- amorphous SiO2 bearing 4.1 OH groups per square nanometer, Si atom (in C4H13N2Si; bonded to H and 2 N, and to O of the surface) of the adsorbed product of the step O-H* + SiH(NMe2)3 → O-SiH(NMe2)2* + HNMe2, adsorbed at a surface density of 0.69 × 10¹⁴ per cm²: r2SCAN+rVV10 (remark: one small patch, and a learned potential made the glass; the surface is metastable, as it has a lower form; the product may have lower forms) Si-H bond distance 1.48 angstrom, length of the shortest silicon–nitrogen bond 1.69 angstrom, longest Si–N bond 1.76 angstrom, Si–O bond length to the surface 1.64 angstrom, z − z(top heavy atom of the adsorbate-free surface) -0.2 angstrom
- reaction Ru(Me-amd)2(CO)2* → Ru(Me-amd)(CO)2* + Me-amd* on Ru(0001), Me-amd: N,N'-dimethylacetamidinate: harmonic transition-state theory on rev-vdW-DF2 (remark: this method missed its lab check on barriers; DFT didn't follow the whole path) log10 of the forward rate coefficient in s⁻¹ at 200 °C 11.7, log10 of the forward rate coefficient in s⁻¹ at 300 °C 12.0, log10 of the forward rate coefficient in s⁻¹ at 400 °C 12.2, log10 of the reverse rate constant in s⁻¹ at 300 °C, per site at unit coverages -3.0, log10 of the reaction probability per incident gas molecule at 300 °C 0.0
- amorphous In-Ga oxide (In:Ga = 1:1), In atom (neighbours O at 2.12, 2.14, 2.22, 2.26, 2.29 and 2.40 Å; nearest metal In at 3.08 Å; 4.91 Å from the defect) at an O vacancy (charge +1; the missing O was bonded to 1 In and 2 Ga; nearest metals Ga at 1.7 Å, Ga at 1.8 Å, In at 2.5 Å, In at 3.5 Å and In at 3.8 Å): HSE06 on r2SCAN geometries (remark: a learned potential made the glass; this form is never the stable one in HSE06) s contribution to the local spin moment in the PAW sphere 0.005 electrons, spin-up minus spin-down p occupancy of the atom's PAW sphere 0.002 electrons, local d spin magnetization in the PAW sphere 0.001 electrons
- Hf(NH3)CpCl2 adsorbed on Hf/N-terminated HfN(100): rev-vdW-DF2 (remark: this method missed its lab check; the program warned about an electronic state; some starts fell apart, so it may be short-lived) ΔE_form, energy zero set by solid Hf and CH4, HCl, NH3 and H2 gases -1.00 eV
- gaseous ZrH(NHMe)3, name: hydridotris(methylamido)zirconium: B2GP-PLYP-D3(BJ)//ωB97X-D3(BJ) (remark: not checked against measurements) first vertical ionization energy 8.62 eV, IP_ad 7.73 eV
- amorphous mixed oxide of indium, gallium and zinc in the atomic proportions 2:2:1, O atom (bonded to 3 In at 2.04 to 2.11 Å), pristine structure from quench run 4: LAK on r2SCAN geometries (remark: such values missed their lab check; a learned potential made the glass) ¹⁷O quadrupole coupling constant (C_Q) 2.84 MHz
- [Fe(C2F3O2)(H2O)5]²⁺ complex in water, octahedral, sextet, ligand bound by 1 carboxyl O; ligand, in any protonation state: trifluoroacetate: ωB97M-V/SMD//B3LYP-D4 with no outer waters intrinsic atomic orbital partial charge on iron 1.99 e, intrinsic atomic orbital charge on the trifluoroacetate ligand -0.68 e, average intrinsic atomic orbital (IAO) charge per coordinated water molecule 0.14 e, most positive IAO partial charge among the hydrogen atoms 0.457 e, Fe spin population 4.39
- an adlayer of OH on Pt(111), 1.29 nm² cell: optB88-vdW//rev-vdW-DF2 (remark: at best metastable in rev-vdW-DF2; lies above a mixture of thinner and denser layers in rev-vdW-DF2) adsorbate formation energy averaged over the layer, 4.7 nm⁻², with chemical potentials set by H2O(g) and H2(g) 0.46 eV
- transfer of a single chlorine atom from adsorbed Al(N(CH3)2)Cl2 to the aluminum-terminated Al3Ta(110) surface leaving adsorbed Al(N(CH3)2)Cl: RPBE//rev-vdW-DF2 activation energy (Ea) relative to the adsorbed reactant state 0.43 eV, apparent activation energy relative to the gas-phase reactant -1.09 eV
- hexagonal La2O3, point defect Sn_La, best-case growth conditions for incorporation, μ_Sn = 0 eV and μ_La = -4.48 eV with the elemental standard states as zero: r2SCAN with HSE06 band edges (remark: not checked against measurements) E_form at the VBM (q = +1) -1.47 eV, E_form at the VBM (q = 0) 1.67 eV, E_form at the VBM (q = -1) 4.33 eV, formation energy (EF = Eg/2) 1.18 eV
- hydroxylated monoclinic ZrO2(-111), with 4.5 bridging OH per nm², reaction MoCl5 → MoCl4* + Cl* at a full inhibitor layer of (dimethylamino)trimethylsilane (bound by SiMe3(NMe2) + H* → SiC3H9* + C2H7N; 3.0 per nm²), 1.33 nm² cell: r2SCAN+rVV10 (remark: not checked against measurements; from a constrained structure, not a true saddle; the top may be a constrained point on the way into the layer) ΔE‡ relative to the separated reactants 0.59 eV, ETS(inhibited) − ETS(uninhibited), each at its best site 3.53 eV
- wurtzite AlN with Zn on 16.7% of the cation sites and Ti on 16.7% of the cation sites, (0001) film at +3% biaxial strain, one quasi-random Al32Zn8Ti8N48 cell, single domain: r2SCAN meta-GGA (remark: not checked against measurements) elastic tensor component C11 299 GPa, elastic tensor component C12 108 GPa, elastic tensor component C13 112 GPa, elastic tensor component C33 212 GPa, elastic tensor component C44 109 GPa
- Cl2* → 2 Cl* on Si-terminated IrSi(011) (b < a < c setting): optB88-vdW//rev-vdW-DF2 (remark: the same calculation in rev-vdW-DF2 missed its lab check; no saddle, as the path falls straight to the products; a reactant or product has no intact minimum) maximum energy along the proposed reaction path, relative to the gas-phase reactant -1.26 eV
- reaction Mo(N(CH3)2)* → Mo(CH3NCH2)* + H* on Si-terminated Mo5Si3(110): rev-vdW-DF2 (remark: the barrier may be too low, as DFT didn't follow the whole path) C-H bond length in the transition state (breaking bond) 1.66 angstrom, ν_imag of the transition state (magnitude, slab frozen) 856 cm-1, net QTAIM charge on the adsorbate in the transition state 0.18 e, ΔE_ZPE‡ for the forward reaction -0.17 eV
- gaseous WHF3⁺, doublet, cation of: trifluorohydridotungsten: ωB97X-D3(BJ) zero point energy (ZPE) 0.378 eV, lowest harmonic vibrational wavenumber 88 cm-1, highest normal-mode frequency (harmonic) 2192 cm-1
- bare W(110) surface, H2O adsorbed on a full inhibitor layer of trimethoxy(propyl)silane (bound by Si(nPr)(OMe)3 → SiC5H13O2* + CH2O* + ½ H2; 2.0 per nm²), 1.48 nm² surface unit cell: optB88-vdW//r2SCAN+rVV10 (remark: r2SCAN+rVV10 missed its lab check on layers' densities and losses; the reference surface relaxed to a lower form) molecular adsorption energy (negative if bound) -0.32 eV
- cubic BAs, point defect Ge_As, q = -1: HSE06 hybrid DFT radial distance R of the 4 nearest B atoms from Ge 2.07 angstrom, spring constant along the Ge–B axis for each of the 4 nearest B atoms 9.3 eV/Å²
- gas-phase MoFCl3 fragmenting into MoFCl2 and atomic chlorine: CCSD(T)//ωB97X-D3(BJ) (remark: not checked against measurements) BDE(0 K) 3.30 eV
- gas-phase dissociative ionization e⁻ + BMe2(NCO) → BMe2 + NCO⁺ + 2 e⁻: PBE0-D3(BJ)//ωB97X-D3(BJ) (remark: not checked against measurements) thermodynamic threshold (T = 0 K) 17.51 eV
- amorphous InGaZnO4 (cooled at 3 K/ps), Zn atom (with a share of the trapped electrons; neighbours O at 1.97, 2.04 and 2.12 Å; nearest metal Ga at 2.55 Å; 1.8 Å from the defect) at an O vacancy (charge 0; the missing O was bonded to 2 Ga and 2 Zn; nearest metals Ga at 1.5 Å, Zn at 1.8 Å, Zn at 1.9 Å, Ga at 2.4 Å and Zn at 3.5 Å): r2SCAN ΔSCF (remark: not checked against measurements; a learned potential made the glass) Zn 2p core-level binding energy shift relative to the Zn average in the defect-free film 0.25 eV
- FeB-type HfSi in Pnma, r2SCAN structure, axes b < c < a: r2SCAN meta-GGA specific Sharvin conductance, (001) plane 0.221 ×10¹⁵ S/m², specific Sharvin conductance, (100) plane 0.235 ×10¹⁵ S/m², specific Sharvin conductance, (010) plane 0.251 ×10¹⁵ S/m², specific Sharvin conductance, (110) plane 0.244 ×10¹⁵ S/m², specific Sharvin conductance, (101) plane 0.230 ×10¹⁵ S/m², specific Sharvin conductance, (011) plane 0.246 ×10¹⁵ S/m²
- gaseous Ta(OMe)2⁻, triplet, anion of: dimethoxotantalum: PBE0-D3(BJ)//ωB97X-D3(BJ) (remark: the singlet is spin-contaminated, so the true gap is probably about twice this; a ground state's spin is unsure) ΔE_elec(singlet − triplet) 0.23 eV
- LiCaSi2 in Pnma, r2SCAN structure, axes b < a < c: PBEsol + Boltzmann transport with a constant mean free path (remark: not checked against measurements) three-axis average of the transverse orbital MR at a field-mean free path product of 100 T nm 0.71 %, three-axis average of the transverse orbital MR at a field-mean free path product of 1000 T nm 24 %, longitudinal orbital MR (three-axis average, field × mean free path = 100 T nm) 0.23 %, longitudinal orbital MR (three-axis average, field × mean free path = 1000 T nm) 5.7 %
- Si, N_Si–Sn_Si complex, lowest-energy configuration for each charge state: DD-r2SCAN minimum eigenvalue of the elastic dipole tensor P(q = -1), electron chemical potential at the VBM (positive for a defect that expands the host) -14.2 eV, P2 (principal elastic dipole components ordered P1 ≤ P2 ≤ P3, positive = expansive), q = -1, EF = E_VBM -14.2 eV, maximum eigenvalue of the elastic dipole tensor Pij for q = -1 and EF = E_VBM (positive = expansive) 4.4 eV
- tetragonal P4mm KNbO3(001) ferroelectric capacitor with Ag(001) electrodes under short-circuit boundary conditions, 17 cation planes thick, ending in KO, fcc Ag strained to fit the film, abrupt single-domain model, planes counted from the interface that the polarization points away from: r2SCAN+rVV10 (remark: not checked against measurements) average atoms-in-molecules (AIM) charge per cation in cation layer 13 0.83 e, average atoms-in-molecules (AIM) charge per cation in cation layer 14 2.87 e, average atoms-in-molecules (AIM) charge per cation in cation layer 15 0.83 e, average atoms-in-molecules (AIM) charge per cation in cation layer 16 2.84 e, average atoms-in-molecules (AIM) charge per cation in cation layer 17 0.80 e
- zinc-blende BN, point defect H_i, charge 0, spin 1/2, about C3v symmetry, nucleus: N with 4 B at 1.51 to 1.57 Å, 1.51 Å from the atom with the most spin, mean of 3 alike: r2SCAN on HSE06 geometries (remark: in a test radical the isotropic part was over 25% off the all-electron value) ¹⁴N Fermi contact hyperfine constant -3.20 MHz, ¹⁴N anisotropic hyperfine constant b (A∥ = a + 2b) 1.48 MHz
- single Ga atom on freestanding graphene containing a 21.8° tilt grain boundary composed of 5-7 rings: RPBE on r2SCAN+rVV10 geometries (remark: the same calculation in r2SCAN+rVV10 missed its lab check) depth of the deepest binding site below the free-atom energy (positive if bound) 1.13 eV, transition-state energy relative to the isolated atom, for passage through the sheet 5.93 eV, ΔE_min (ref. adatom on pristine sheet) -0.65 eV, energy of the penetration transition state referenced to the adatom on the pristine sheet 6.41 eV
- pristine Ag(111), surface Ag atom (bonded to 9 Ag; level with the surface's top heavy atom; one of 16 alike): r2SCAN ΔSCF on r2SCAN+rVV10 geometries Ag 3d5/2 core-level binding energy relative to EF (calibrated against one experimental peak) 368.14 eV, Ag 3d5/2 core-level shift with respect to the substrate line -0.18 eV, Ag 3d5/2 initial-state shift vs. the substrate line -0.29 eV, final-state contribution to the Ag 3d5/2 core-level shift relative to the substrate peak 0.11 eV
- reaction Ni(iPr-dad)2* → Ni(iPr-dad)* + iPr-dad* on Ni-terminated δ-Ni2Si(100) (axes b < a < c), iPr-dad: 1,4-diisopropyl-1,4-diazabutadiene: RPBE//rev-vdW-DF2 apparent activation energy relative to the gas-phase reactant 1.57 eV
- Al2O3 in R-3c, cleavage on the (01-12) plane, corundum-type structure, cut between atomic planes 1.35 Å apart, with O outermost on both sides: PBEsol on rescaled r2SCAN geometries (remark: not checked against measurements) relaxed W_sep (1×1 cell, total for the two surfaces) 3.65 J/m2, sum of the unrelaxed surface energies of the two cleavage faces (γ1 + γ2) 4.67 J/m2, ideal cleavage strength (rigid separation, estimated at the opening where the r2SCAN stress peaks) 40.2 GPa
- CH3N(C)CH2CH2N(CH2)CH3 adsorbed on Al/Co-terminated CoAl(110): rev-vdW-DF2 (remark: this method missed its lab check) formation energy referenced to gas-phase CH4, NH3 and H2 4.82 eV
- isolated neutral Be–Mg diatomic system, lowest state found, head-on (180° c.m. scattering), c.m. energies: scalar-relativistic MP2 (remark: not checked against measurements) apsis of the collision at 1 eV 2.199 angstrom, apsis of the collision at 3 eV 1.784 angstrom, apsis of the collision at 100 eV 0.604 angstrom, apsis of the collision at 300 eV 0.4052 angstrom, apsis of the collision at 1000 eV 0.2193 angstrom, apsis of the collision at 3000 eV 0.117 angstrom